When [Ge(C$_{6}$H$_{4}$O$_{2}$)(H$_{2}$O)](aq) (trigonal pyramidal, singlet, ligand bound by 2 phenolic O; ligand, in any protonation state: catecholate) is calculated with B3LYP-D4/C-PCM with no outer waters, the r(Ge–O_phenolic) is 1.897 Å and the length of the Ge–O(aqua) bond is 2.272 Å.